Computed values

Mn4Rh2IrPt in I4/mmm by DFT-r2SCAN (remark: the crystal is unstable) => energy required to release solid manganese 0.76 eV per Mn atom